Calculated properties

Mg2ZrPt4Ge [P4/mmm] | rVV10 | electronic density of states near the Fermi level (within about 0.2 eV) 0.512 states/eV per atom